Zn-doped Σ13 (510)[001] symmetric tilt grain boundary in bcc Mo, 0.76 nm² per solute atom by r2SCAN meta-GGA (remark: this method missed its lab check) -> minimum segregation energy over all sites, relative to a substitutional site in bulk Mo (negative if bound) -0.65 eV
Ru segregant at the Ti-terminated Mo(110)/TiN(111) coincidence interface, solute on the most open Mo site, one per 0.98 nm², 14:13 cell match, 0.8° rotation, TiN strain 0.2% and -2.7% by r2SCAN meta-GGA (remark: not checked against measurements; an idealized interface, with no sites tried inside the TiN) -> impurity segregation energy with respect to the substitutional position in bulk Mo (negative = attractive) -0.61 eV